Simulation summary

Within HSE06-D3(BJ)//r2SCAN+rVV10, gaseous InF2(NMe2) (remark: only r2SCAN+rVV10 has a lab check's verdict) is found to have a dimerisation energy (per dimer, negative if bound) of -2.56 eV. Glide on (111) with slip vector 1/2[10-1] in CuAu intermetallic (P4/mmm) was studied in r²SCAN (remark: not checked against measurements), where its unstable stacking fault energy (also relaxed sideways) equals 204 mJ/m² and its fraction of the slip at the energy's maximum (also relaxed sideways) equals 0.65. Within r²SCAN, In-substituted Al0.75Sc0.25N in the layered hexagonal phase, kept flat, with In at 8.33% cation-site occupancy (fully relaxed, single Al32Sc12In4N48 SQS) (remark: not checked against measurements) is found to have an energy relative to the wurtzite phase of 159.1 meV per formula unit. the gas-phase dissociation Ru(EtCp)Et(CO)⁺ → RuEt(CO)⁺ (rearranged) + EtCp was studied in ωB97M-V//ωB97X-D3(BJ) (remark: not checked against measurements; a ground state's spin is unsure), where its dissociation energy at 0 K equals 4.15 eV. Within r²SCAN, polar orthorhombic (Pca21) ZrO2 with Ti on 3.12% of the cation sites (fully relaxed, single Zr31TiO64 SQS) (remark: not checked against measurements) is found to have a computed band gap (counting any defect levels) of 3.44 eV. gaseous GeFI2⁺ (singlet, cation of: fluorodiiodogermyl radical) was studied in ωB97X-D3(BJ), where its Hirshfeld charge on the Ge atom equals 0.58 e, its Hirshfeld charge on the F atom equals -0.15 e and its Hirshfeld charge on each I atom equals 0.28 e. Within ωB97M-V//ωB97X-D3(BJ), gaseous TaCl4Br (name: bromotetrachlorotantalum) is found to have a change in the cation's energy on relaxing from the neutral's geometry of -1.01 eV and a change in the anion's energy on relaxing from the neutral's geometry of -0.26 eV. Within HSE, I substituting for Se in free-standing monolayer InSe is found to have a most stable charge with Fermi level in mid gap of 1 e, a highest stable charge of 1 e and a lowest stable charge of -1 e.